We ran r2SCAN meta-GGA on orthorhombic Sc<sub>5</sub>Se<sub>4</sub>S(010) [Immm] (slab thickness = 5.3 Å) and found that its density of states N(E) averaged over approximately E<sub>F</sub> ± 0.2 eV is 0.478 states/eV per atom.
We ran r2SCAN+rVV10 on the (110) surface of CoPtCuAl5 [P4mm] (4.0 Å film) and found that its density of states N(E) averaged over approximately E<sub>F</sub> ± 0.2 eV is 0.491 states/eV per atom, its spin polarization P close to the Fermi level is -9.54 % and its maximum atom-resolved spin moment is 1.250 μB.
When the (101) surface of Pt5Zn4Ga [P4/mmm] (8.4 Å film) is calculated with r2SCAN+SOC (remark: doubtful: it includes the strain energy of another functional's geometry), the surface energy is 1.64 J/m².
We ran DFT (PBEsol) on monoclinic GdTaO<sub>4</sub> [P2/c] and found that its maximum atom-resolved spin moment is 6.784 μB.
When tetragonal VCr<sub>2</sub>Mn(100) [I4/mmm] (slab thickness = 8.0 Å) is calculated with HSE06 hybrid DFT (remark: doubtful: it includes the strain energy of another functional's geometry), the surface energy is 3.74 J/m².
When tetragonal La<sub>2</sub>AgCu [P4/mmm] is calculated with DFT (PBEsol), the Debye temperature derived from elastic moduli is 172.1 K.
We ran rVV10 on a sheet of monoclinic VPt<sub>3</sub>S<sub>2</sub>Se<sub>6</sub> [Pm] (2 ML) and found that its cleavage energy is 0.50 J/m².
When a boron substitutional on carbon (site 2 of 8) in rhombohedral Nb<sub>3</sub>Ti<sub>5</sub>C<sub>8</sub> [R3m] (12.5% B doping) is calculated with HISS, the density of states N(E) averaged over approximately E<sub>F</sub> ± 0.4 eV is 0.159 states/eV per atom.